We ran r2SCAN meta-GGA on the (110) face of SnPd₆Y [Fm3̄m, cubic] and found that its work function φ is 4.06 eV.
When the (101̄0) face of Sn₄CuPt₃ [P3̄m1, trigonal] is calculated with r2SCAN meta-GGA, the work function φ is 4.47 eV.
We ran r²SCAN+rVV10 on the (011̄2) face of AlBaC [R3̄m, rhombohedral] and found that its work function φ is 2.76 eV.
We ran GGA-PBEsol on the (101̄7) face of HfMgAs₂ [R3̄m, rhombohedral] and found that its work function φ is 4.21 eV.
When the (201) surface of V4Mo3Tc [Pmmm] is calculated with r2SCAN meta-GGA, the work function φ is 4.08 eV.
When the (011̄5) face of V₂TaC₂ [R3̄m, rhombohedral] is calculated with r2SCAN meta-GGA, the work function φ is 4.13 eV.
When the (22-43) surface of NbGe2 [P6222] is calculated with r²SCAN+rVV10, the work function φ is 4.44 eV.
We ran GGA-PBEsol on the (011) surface of CaNiIr [Imma] (no spin) and found that its work function φ is 2.83 eV.